r2SCAN with HSE06 band edges predicts that interstitial As in zinc-blende BP [F-43m] (remark: a lower state may be missing) has a highest stable charge of 1 e and a lowest stable charge of -1 e.
DD-RSH-CAM predicts that interstitial Si (Si<sub>i</sub>) in cubic CdS [No. 216] (remark: a lower state may be missing; the guest may have taken a host atom's site; a further charge may be stable; this method missed its lab check) has a highest stable charge of 4 e.
DD-RSH-CAM gives In on Ge's site in α-GeTe [R3m] (remark: a further charge may be stable; this method missed its lab check) a highest stable charge of 0.00 e and a lowest stable charge of -1 e.
HSE06 predicts that Ba on Ga's site in zinc-blende GaAs [F-43m] (remark: not checked against measurements) has a highest stable charge of 1 e and a lowest stable charge of -1 e.
r2SCAN with HSE06 band edges predicts that interstitial Ru in HfSiO4 [I41/amd] (remark: a lower state may be missing) has a highest stable charge of 4 e.
HSE06 gives Hf on Sn's site in α-SnO [P4/nmm] (remark: a charge may not be stable; a further charge may be stable; this method missed its lab check) a highest stable charge of 1 e.
HSE06 predicts that a Co substitutional (Co<sub>C</sub>) in cubic diamond (C) (remark: this method missed its lab check) has a highest stable charge of 1 e and a lowest stable charge of -2 e.
HSE06 predicts that Mo on Al's site in MgAl2O4 spinel [Fd-3m] has a highest stable charge of 3 e and a lowest stable charge of -1 e.
HSE06 predicts that Zr on As's site in As2Se3 [C2/m] (on the 4i site with 6 Se neighbours at a mean 2.68 Å) (remark: this method missed its lab check) has a highest stable charge of 1 e and a lowest stable charge of -1 e.
r2SCAN+rVV10 with HSE06 band edges predicts that Sb at the In position (Sb<sub>In</sub>) in InP has a highest stable charge of 2 e and a lowest stable charge of 0.00 e.
r2SCAN with HSE06 band edges gives H at the O position (H<sub>O</sub>) in alpha-BeO (remark: the carriers may be the host's own; a further charge may be stable; this method missed its lab check) a highest stable charge of 1 e and a lowest stable charge of -1 e.
r2SCAN with HSE06 band edges gives C at the O position (C<sub>O</sub>) in ferroelectric LiTaO<sub>3</sub> [No. 161] (remark: a further charge may be stable) a highest stable charge of 4 e and a lowest stable charge of -2 e.
HSE06 predicts that interstitial Zn (Zn<sub>i</sub>) in ceria (CeO<sub>2</sub>) [No. 225] (remark: a lower state may be missing; a further charge may be stable; this method missed its lab check) has a highest stable charge of 2 e and a lowest stable charge of 0.00 e.
dielectric-dependent range-separated hybrid r2SCAN predicts that the Au adatom on free-standing monolayer GeSe (puckered) has a highest stable charge of 1 e and a lowest stable charge of -1 e.
r2SCAN+rVV10 with HSE06 band edges predicts that interstitial Cl (Cl<sub>i</sub>) in CdI2-type HfS<sub>2</sub> (remark: a lower state may be missing; the guest may have taken a host atom's site) has a highest stable charge of 1 e.
r2SCAN with HSE06 band edges predicts that Mn on Ga's site in ZnInGaO4 [R3m] (remark: a further charge may be stable; the carriers may be the host's own; a charge may not be stable; this method missed its lab check) has a highest stable charge of 2 e.
HSE06 gives Sb on Mo's site in 2H-MoTe2 [P63/mmc] (remark: this method missed its lab check) a highest stable charge of 1 e.
r2SCAN with HSE06 band edges gives Sr at the Ti position (Sr<sub>Ti</sub>) in rutile TiO<sub>2</sub> [No. 136] (remark: a further charge may be stable) a highest stable charge of 0.00 e and a lowest stable charge of -2 e.
r2SCAN with HSE06 band edges predicts that Ru at the In position (Ru<sub>In</sub>) in bixbyite In<sub>2</sub>O<sub>3</sub> [No. 206] (lattice site of multiplicity 8 and Wyckoff letter a, bonded to 6 O, bond lengths averaging 2.18 Å) (remark: a further charge may be stable) has a highest stable charge of 2 e and a lowest stable charge of 0.00 e.
DD-RSH-CAM gives Hf at the In position (Hf<sub>In</sub>) in InAs (remark: a further charge may be stable; this method missed its lab check) a highest stable charge of 1 e and a lowest stable charge of 0.00 e.
dielectric-dependent range-separated hybrid r2SCAN gives N_S substitutional impurity in unsupported Janus monolayer WSSe with 2H structure a highest stable charge of 1 e and a lowest stable charge of -1 e.
r2SCAN+rVV10 with HSE06 band edges predicts that interstitial Ni (Ni<sub>i</sub>) in 2H-MoSe<sub>2</sub> (remark: a lower state may be missing; a further charge may be stable) has a highest stable charge of 1 e and a lowest stable charge of 0.00 e.
r2SCAN with HSE06 band edges predicts that Sc at the Si position (Sc<sub>Si</sub>) in β-Si<sub>3</sub>N<sub>4</sub> (remark: a further charge may be stable; this method missed its lab check) has a highest stable charge of 0.00 e.
HSE06 predicts that interstitial Ar (Ar<sub>i</sub>) in ZrO<sub>2</sub> [No. 137] (remark: a lower state may be missing; the carriers may be the host's own; a further charge may be stable; this method missed its lab check) has a highest stable charge of 4 e.
DD-RSH-CAM predicts that As at the Zr position (As<sub>Zr</sub>) in ordered Hf<sub>0.5</sub>Zr<sub>0.5</sub>O<sub>2</sub> [No. 4] (alloy with an ordered atomic arrangement) (remark: this method missed its lab check) has a highest stable charge of 1 e and a lowest stable charge of -1 e.
HSE06 gives W at the Sc position (W<sub>Sc</sub>) in ordered Sc<sub>0.125</sub>Al<sub>0.875</sub>N [No. 8] (alloy with an ordered atomic arrangement) a highest stable charge of 3 e and a lowest stable charge of -2 e.
HSE06 predicts that Gd incorporated on the Ge sublattice in zinc-blende GeSi (remark: not checked against measurements) has a highest stable charge of 1 e and a lowest stable charge of -1 e.
DD-RSH-CAM gives interstitial P (P<sub>i</sub>) in AlSb (remark: a lower state may be missing; a further charge may be stable; this method missed its lab check) a highest stable charge of 1 e and a lowest stable charge of -1 e.
DD-RSH-CAM gives interstitial As in diamond cubic Si [Fd-3m] (remark: a lower state may be missing; this method missed its lab check) a highest stable charge of 1 e and a lowest stable charge of -1 e.
r2SCAN with HSE06 band edges gives Mo on Si's site in 4H-SiC [P63mc] (on the 2a site with 4 C neighbours at a mean 1.88 Å) a highest stable charge of 2 e and a lowest stable charge of 0.00 e.
r2SCAN with HSE06 band edges gives Bi at the Y position (Bi<sub>Y</sub>) in cubic Y<sub>2</sub>O<sub>3</sub> (lattice site of multiplicity 8 and Wyckoff letter a, bonded to 6 O, bond lengths averaging 2.28 Å) (remark: a further charge may be stable) a highest stable charge of 2 e and a lowest stable charge of -2 e.
r2SCAN with HSE06 band edges gives Mo at the Hf position (Mo<sub>Hf</sub>) in monoclinic HfO<sub>2</sub> [No. 14] (remark: a further charge may be stable) a highest stable charge of 2 e.